First-principles data

crystal, symmetry, case, method, volume [Å³/atom]
Zn₄TeSeS₂, "Cm, No. 8", 1:1 superlattice, DFT (PBEsol), 22.1